Simulation summary

Formula; Space group; Case; experimental value; Theory; Remark; Result
TiNiSi; P-62m; -; -; PBEsol; -; "mass per unit volume 5.826 g/cm³; average nearest-neighbor distance 2.404 Å; a 6.038 Å; cell length c 3.646 Å; mean bond length between the Ni site and its 12 nearest neighbours 2.618 Å"
MgCoO2; P3m1; -; -; PBEsol; not the ground state; "mass per unit volume 4.149 g/cm³; average nearest-neighbor distance 1.952 Å; a 3.234 Å; cell length c 5.092 Å; mean bond length between the Co site and its 4 nearest neighbours 1.959 Å"
TiMoN; Fdd2, orthorhombic; -; -; PBEsol; -; "mass per unit volume 7.400 g/cm³; average nearest-neighbor distance 2.037 Å"
In6S2Se3Te4; Cm; -; -; PBE+D3(BJ); -; "mass per unit volume 5.721 g/cm³; average nearest-neighbor distance 2.648 Å; a 21.35 Å; lattice parameter b 4.188 Å; cell length c 10.74 Å; conventional-cell β 114.8 °"
GeSn3O8; P2/m; -; -; PBEsol; -; "mass per unit volume 6.734 g/cm³; average nearest-neighbor distance 1.991 Å; a 4.671 Å; lattice parameter b 3.135 Å; cell length c 9.376 Å; conventional-cell β 90.57 °"
KEuPd5Zn5; Cmm2, orthorhombic; -; -; PBEsol; -; "mass per unit volume 8.235 g/cm³; average nearest-neighbor distance 2.648 Å; a 5.571 Å; lattice parameter b 9.460 Å; cell length c 8.034 Å; d_avg (Zn site to first-shell neighbours) 2.587 Å"
ScSbSeTe2; R3m; -; -; rev-vdW-DF2; -; "mass per unit volume 5.797 g/cm³; average nearest-neighbor distance 2.881 Å; a 4.097 Å; cell length c 29.61 Å; mean bond length between the Sc site and its 6 nearest neighbours 2.846 Å"
Ba3NiP2O; P4/mmm, tetragonal; -; -; PBE; -; "mass per unit volume 4.376 g/cm³; average nearest-neighbor distance 2.520 Å; a 4.479 Å; cell length c 10.38 Å; mean bond length between the Ni site and its 2 nearest neighbours 2.097 Å"
zinc-blende aluminum antimonide; -; -; density = 4.26 g/cm³ (300 K), a = 6.136 Å (zincblende, 298 K); PBEsol; -; "mass per unit volume 4.242 g/cm³; average nearest-neighbor distance 2.664 Å; a 6.152 Å; mean bond length between the Al site and its 4 nearest neighbours 2.664 Å"
In2Ga4N3As3; P3m1; -; -; PBE; -; "mass per unit volume 6.069 g/cm³; average nearest-neighbor distance 2.300 Å; a 3.142 Å; cell length c 24.82 Å; mean bond length between the N site and its 4 nearest neighbours 1.969 Å"
KNaSbNbO6; F-43m, cubic; +3% isotropic strain within the (110) plane; -; PBE; -; "mass per unit volume 4.673 g/cm³; average nearest-neighbor distance 2.162 Å; shortest O–neighbor distance in the first coordination shell 1.999 Å; longest O–neighbour distance in the first coordination sphere 2.083 Å; relative change in the (110) interplanar spacing -1.847 %"
L10 PdFe; P4/mmm, tetragonal; -; a = 2.73, c = 3.73 Å (L1_0, small primitive tetragonal cell); PBEsol; -; "mass per unit volume 10.23 g/cm³; average nearest-neighbor distance 2.645 Å; a 2.662 Å; cell length c 3.716 Å; mean bond length between the Fe site and its 12 nearest neighbours 2.651 Å"